Compound; Symmetry; System; Method; Computed smallest valence-to-conduction band gap at the same k-point [eV]
BaYAgSe3; Cmcm; (110) surface, 4.0 Å film; r²SCAN+rVV10; 1.387
tetragonal Li2O (dilithium oxide); P42/mnm; (001) surface, t_film = 9.2 Å; r2SCAN meta-GGA; 3.665
orthorhombic KGeNO; Pca21; (100) surface, t_film = 11.5 Å; HISS+SOC; 4.407
orthorhombic B2NP; Pmn21; -; GW (G0W0@PBEsol); 1.380
InGa4As4Sb; Cm; (010) surface, 6.2 Å film; HISS; 1.395
KLi2Sb; -; (010)-oriented film, ca. 14 Å thick, in the ordered crystal's own setting, outermost Li sites occupied by Ag; DFT (PBEsol); 0.842
hexagonal WTe2 (tungsten(IV) telluride); P-6m2; -; HSE06 hybrid DFT; 1.384
PtSSe; R-3m; sheet, 1 layer; DFT-LDA; 1.621